Simulation summary

ThCaRbCsSe₄ (space group P2/m); HSE06; computed band gap 2.77 eV
RuTi₃ (space group Immm); rVV10; computed band gap 0.00 eV
AgCuAl (space group P-3m1); HSE12; computed band gap 0.00 eV
Au₂CuAg (space group Pmm2); WC; computed band gap 0.00 eV
CaAuSi (space group P-6m2); r2SCAN; computed band gap 0.00 eV
HfCaNa₂Te₄ (space group P2/m); HSE06; computed band gap 0.90 eV
ordered CuAlSe₀.₅S₀.₅Te (space group C2), uniaxially strained by +3% along [010]; HSE06; computed band gap 1.78 eV
ZnPt₂Rh (space group P4/mmm); HSE06; computed band gap 0.00 eV